Computed values

1. wurtzite-type GaN substituted with beryllium on 18.8% of the cation sites and compensating nitrogen vacancies on 6.25% of the nitrogen sites, 0 GPa, one Ga39Be9N45 quasirandom supercell, lowest of the unconstrained ferroelectric switching paths found, 48 formula units: DFT-LDA (remark: not checked against measurements) polarization reversal barrier 102.0 meV per formula unit
2. Pca2_1 Hf0.5Zr0.5O2:(Y,Sc) with 6.25% Y and 6.25% Sc on the cation sublattice and 3.12% charge-compensating V_O on the O sublattice, zero external stress, single Hf14Zr14Y2Sc2O62 SQS cell, concerted ferroelectric switching by O migration across the cation layers via Pbcm: HSE06 on r²SCAN+rVV10 geometries (remark: not checked against measurements; the polar phase is strongly distorted) polarization reversal barrier 190.9 meV per formula unit
3. polar o-phase of Hf0.75Zr0.25O2 (Pca2₁), zero external stress, single Hf24Zr8O64 SQS cell, concerted ferroelectric switching by O migration across the cation layers via Pbcm: HSE06 on r²SCAN+rVV10 geometries (remark: not checked against measurements) polarization reversal barrier 190.7 meV per formula unit
4. polar orthorhombic (Pca21) HfO2 with Gd on 3.12% of the cation sites and F on 1.56% of the anion sites, stress-free, one quasi-random Hf31GdO63F cell, uniform polarization reversal with the polar and spacer layers swapping roles: HSE06 on r²SCAN+rVV10 geometries (remark: not checked against measurements; may be too low, as this method's own top may lie elsewhere; another path to the same state is lower) polarization reversal barrier 51.9 meV per formula unit